{"formula": "a-In-Ga-O (cation ratio In:Ga = 1:2)", "case": "O atom (bonded to 1 In and 2 Ga at 1.85 to 2.22 Å), defect-free, quenched sample 8", "xc": "LAK on r2SCAN geometries", "remark": "such values missed their lab check; a learned potential made the glass", "¹⁷O quadrupole coupling C_Q (eQV_zz/h) [MHz]": 5.33}
{"formula": "a-InGaZnO (In:Ga:Zn = 3:2:1)", "case": "O atom (bonded to 2 In and 1 Ga; 2.86 Å from the defect) at an O vacancy holding one H (charge +1; as H on metal; the missing O was bonded to 4 In; nearest metals In at 2.0 Å, In at 2.2 Å, In at 2.2 Å, In at 2.3 Å and Ga at 3.3 Å)", "xc": "HSE06 on r2SCAN geometries", "remark": "such values missed their lab check; a learned potential made the glass", "¹⁷O quadrupole coupling C_Q (eQV_zz/h) [MHz]": 5.45}
{"formula": "am-Ga2O3", "case": "O atom (bonded to 3 Ga; 2.83 Å from the defect) at an O vacancy holding one H (charge +1; as H on metal; the missing O was bonded to 3 Ga; nearest metals Ga at 1.9 Å, Ga at 1.9 Å, Ga at 2.2 Å, Ga at 3.2 Å and Ga at 3.4 Å)", "xc": "HSE06 on r2SCAN geometries", "remark": "such values missed their lab check; a learned potential made the glass", "¹⁷O quadrupole coupling C_Q (eQV_zz/h) [MHz]": 5.69}
{"formula": "amorphous In-Ga oxide (In:Ga = 1:1)", "case": "O atom (bonded to 3 In and 1 Ga at 2.09 to 2.26 Å), defect-free, quenched sample 6", "xc": "r2SCAN with semicore states", "remark": "such values missed their lab check; a learned potential made the glass; the sign means little, as η is near 1", "¹⁷O quadrupole coupling C_Q (eQV_zz/h) [MHz]": -2.09}
{"formula": "amorphous Ga-Zn oxide (Ga:Zn = 1:2)", "case": "O atom (bonded to 1 Ga and 2 Zn; 3.03 Å from the defect) at an O vacancy holding two H (charge 0; as two H on metals; the missing O was bonded to 1 Ga and 3 Zn; nearest metals Zn at 2.0 Å, Ga at 2.2 Å, Zn at 2.3 Å, Zn at 2.3 Å and Ga at 3.3 Å)", "xc": "LAK on r2SCAN geometries", "remark": "such values missed their lab check; a learned potential made the glass", "¹⁷O quadrupole coupling C_Q (eQV_zz/h) [MHz]": 5.15}
{"formula": "a-In-Zn-O (cation ratio In:Zn = 5:1)", "case": "O atom (bonded to 2 In and 2 Zn; 3.54 Å from the defect) at an O vacancy with one H 3.4 Å away (charge -1; as H on metal; the missing O was bonded to 3 In and 1 Zn; the metals nearest to the vacant site are In at 1.7 Å, In at 2.0 Å, In at 2.4 Å, In at 2.5 Å and Zn at 3.7 Å)", "xc": "LAK on r2SCAN geometries", "remark": "such values missed their lab check; a learned potential made the glass; the structure isn't a minimum in HSE06; it may ionize in a larger cell; metals trap two of the electrons, and in HSE06 such forms are almost never as stable as charge +1", "¹⁷O quadrupole coupling C_Q (eQV_zz/h) [MHz]": -1.92}
{"formula": "a-In-Zn-O (cation ratio In:Zn = 1:3)", "case": "O atom (bonded to 1 In and 2 Zn at 1.95 to 2.12 Å), defect-free, quenched sample 7", "xc": "LAK on r2SCAN geometries", "remark": "such values missed their lab check; a learned potential made the glass; the sign means little, as η is near 1", "¹⁷O quadrupole coupling C_Q (eQV_zz/h) [MHz]": -2.24}
{"formula": "a-InGaZnO (In:Ga:Zn = 1:4:1)", "case": "O atom (bonded to 1 In, 2 Ga and 1 Zn; 2.51 Å from the defect) at an O vacancy holding two H (charge 0; as two H on metals; the missing O was bonded to 1 In, 1 Ga and 1 Zn; nearest metals Zn at 2.1 Å, Ga at 2.2 Å, In at 2.6 Å, Ga at 2.8 Å and Zn at 3.1 Å)", "xc": "r²SCAN", "remark": "such values missed their lab check; a learned potential made the glass", "¹⁷O quadrupole coupling C_Q (eQV_zz/h) [MHz]": 1.73, "EFG asymmetry parameter η": 0.67}
{"formula": "a-InGaZnO (In:Ga:Zn = 2:3:1)", "case": "O atom (bonded to 2 In and 1 Ga at 1.84 to 2.20 Å), defect-free, quenched sample 4", "xc": "LAK on r2SCAN geometries", "remark": "such values missed their lab check; a learned potential made the glass", "¹⁷O quadrupole coupling C_Q (eQV_zz/h) [MHz]": 3.70}
{"formula": "amorphous Ga-Zn oxide (Ga:Zn = 2:1)", "case": "O atom (bonded to 3 Ga; 3.64 Å from the defect) at an O vacancy (charge +2; the missing O was bonded to 2 Ga and 2 Zn; nearest metals Ga at 2.1 Å, Ga at 2.3 Å, Zn at 2.4 Å, Zn at 2.7 Å and Ga at 3.6 Å)", "xc": "LAK on r2SCAN geometries", "remark": "such values missed their lab check; a learned potential made the glass", "¹⁷O quadrupole coupling C_Q (eQV_zz/h) [MHz]": 6.28}
{"formula": "am-In2O3", "case": "O atom (bonded to 3 In; 2.86 Å from the defect) at interstitial H (charge -1; as a hydroxyl; nearest metals In at 2.6 Å, In at 2.7 Å, In at 2.8 Å, In at 2.8 Å and In at 2.9 Å)", "xc": "HSE06 on r2SCAN geometries", "remark": "such values missed their lab check; a learned potential made the glass; metals trap two of the electrons, and in HSE06 such forms are almost never as stable as charge +1; includes a lasting rearrangement of the glass", "¹⁷O quadrupole coupling C_Q (eQV_zz/h) [MHz]": 2.50}
{"formula": "a-Ga-Zn-O (cation ratio Ga:Zn = 1:1)", "case": "O atom (bonded to 1 Ga and 2 Zn; 2.51 Å from the defect) at an O vacancy holding two H (charge 0; as two H on metals; the missing O was bonded to 2 Ga and 1 Zn; nearest metals Ga at 1.7 Å, Ga at 2.0 Å, Zn at 2.4 Å, Zn at 3.0 Å and Zn at 3.3 Å)", "xc": "HSE06 on r2SCAN geometries", "remark": "such values missed their lab check; a learned potential made the glass", "¹⁷O quadrupole coupling C_Q (eQV_zz/h) [MHz]": 5.13}
{"formula": "amorphous In-Ga-Zn oxide (In:Ga:Zn = 5:1:3)", "case": "O atom (bonded to 3 In and 1 Zn at 1.90 to 2.36 Å), defect-free, quenched sample 6", "xc": "r2SCAN with semicore states", "remark": "such values missed their lab check; a learned potential made the glass", "¹⁷O quadrupole coupling C_Q (eQV_zz/h) [MHz]": -2.39}
{"formula": "a-InGaZnO (In:Ga:Zn = 1:1:2)", "case": "O atom (bonded to 1 In, 1 Ga and 1 Zn; 3.35 Å from the defect) at interstitial H (charge -1; as a hydroxyl; nearest metals Zn at 2.4 Å, Zn at 2.5 Å, Zn at 2.6 Å, Zn at 2.7 Å and In at 2.8 Å)", "xc": "HSE06 on r2SCAN geometries", "remark": "such values missed their lab check; a learned potential made the glass; it may ionize in a larger cell; metals trap two of the electrons, and in HSE06 such forms are almost never as stable as charge +1", "¹⁷O quadrupole coupling C_Q (eQV_zz/h) [MHz]": 4.60}
{"formula": "a-InGaZnO (In:Ga:Zn = 5:1:6)", "case": "O atom (bonded to 1 In and 3 Zn; 3.89 Å from the defect) at interstitial H (charge +1; as a hydroxyl; nearest metals Zn at 2.5 Å, Zn at 2.5 Å, Zn at 2.5 Å, Zn at 2.6 Å and Zn at 2.8 Å)", "xc": "HSE06 on r2SCAN geometries", "remark": "such values missed their lab check; a learned potential made the glass; includes a lasting rearrangement of the glass", "¹⁷O quadrupole coupling C_Q (eQV_zz/h) [MHz]": -2.56}
{"formula": "InGaZnO4 quenched into the amorphous state at 3 K ps⁻¹", "case": "O atom (bonded to 3 In and 1 Ga at 2.04 to 2.36 Å), defect-free, quenched sample 6", "xc": "LAK on r2SCAN geometries", "remark": "such values missed their lab check; a learned potential made the glass", "¹⁷O quadrupole coupling C_Q (eQV_zz/h) [MHz]": 1.25}